Calculated properties

When the (001) face of lanthanum bismuth antimonide LaBi₂Sb₂ in Cmcm (9.5-Å-thick slab) is calculated with DFT (PBEsol), the average distance from each atom to its closest neighbor is 3.027 Å, the distance between the top and bottom atomic planes of the slab is 9.105 Å and the minimum atomic pair distance r_min is 2.940 Å.

When a (110) slab of Fe₂PtAu intermetallic (about 8 Å thick, with copper in place of the outermost gold) is calculated with DFT (PBEsol), the average distance from each atom to its closest neighbor is 2.571 Å, the thickness d from the bottommost to the topmost atom is 5.602 Å and the nearest-neighbour distance from a substitution site to the rest of the slab is 2.579 Å.

We ran DFT (PBEsol) on a (110) slab of ThAu₂In intermetallic (about 12 Å thick, with palladium in place of the outermost gold) and found that its average distance from each atom to its closest neighbor is 2.904 Å, its thickness d from the bottommost to the topmost atom is 9.948 Å and its nearest-neighbour distance from a substitution site to the rest of the slab is 2.775 Å.

When the (100) face of TaMo intermetallic in C2/m (11.9-Å-thick slab) is calculated with DFT (r2SCAN), the average distance from each atom to its closest neighbor is 2.686 Å, the distance between the top and bottom atomic planes of the slab is 10.42 Å and the minimum atomic pair distance r_min is 2.614 Å.

We ran DFT (r2SCAN) on the (101) face of Ta₂Nb₂Ru intermetallic in I4/mmm (9.4-Å-thick slab) and found that its average distance from each atom to its closest neighbor is 2.683 Å, its distance between the top and bottom atomic planes of the slab is 8.382 Å and its minimum atomic pair distance r_min is 2.498 Å.

When the (110) face of Co₄PtNi intermetallic in Pmm2 (4.1-Å-thick slab) is calculated with DFT (PBEsol), the average distance from each atom to its closest neighbor is 2.386 Å, the distance between the top and bottom atomic planes of the slab is 2.192 Å and the minimum atomic pair distance r_min is 2.341 Å.

We ran hybrid DFT (HSE06) on the (100) face of scandium bismuth oxide ScBiO₃ in Pnma (8.8-Å-thick slab) and found that its average distance from each atom to its closest neighbor is 2.088 Å, its distance between the top and bottom atomic planes of the slab is 7.652 Å and its minimum atomic pair distance r_min is 1.981 Å.

When the (010) face of cadmium mercury zinc selenide CdHgZnSe₃ in Cm (6.3-Å-thick slab) is calculated with hybrid DFT (HSE06), the average distance from each atom to its closest neighbor is 2.496 Å, the distance between the top and bottom atomic planes of the slab is 4.663 Å and the minimum atomic pair distance r_min is 2.393 Å.

When the (010) face of AgInSeTe in Cc (8.8-Å-thick slab) is calculated with hybrid DFT (HSE06), the average distance from each atom to its closest neighbor is 2.653 Å, the distance between the top and bottom atomic planes of the slab is 7.715 Å and the minimum atomic pair distance r_min is 2.586 Å.

When the (11-20) surface of O3-NaTiS2 in R-3m (10.4 Å film) is calculated with DFT (r2SCAN), the average distance from each atom to its closest neighbor is 2.487 Å, the distance between the top and bottom atomic planes of the slab is 9.274 Å and the minimum atomic pair distance r_min is 2.318 Å.

We ran DFT (PBEsol) on a (110) slab of AuBi intermetallic (about 10 Å thick, with copper in place of the outermost gold) and found that its average distance from each atom to its closest neighbor is 2.761 Å, its thickness d from the bottommost to the topmost atom is 7.817 Å and its nearest-neighbour distance from a substitution site to the rest of the slab is 2.677 Å.

When a sheet of TeSe2 in R-3m (5 layers) is calculated with HSE06+D3, the average distance from each atom to its closest neighbor is 2.791 Å, the thickness d from the bottommost to the topmost atom is 28.15 Å and the mean interlayer distance is 6.218 Å.